First-principles data

HSE06 predicts that CaCmV2O6 [Pc] has a calculated band gap of 1.71 eV. HSE06 predicts that SrMnPuO6 [P-31c] has a calculated band gap of 2.61 eV. HSE06 gives Na₃SbO₃ [I4̄3m, No. 217] a calculated band gap of 4.09 eV. HSE06 predicts that C₁₄H₁₃F₂N₃O₂S [P1̄, No. 2] has a calculated band gap of 2.85 eV.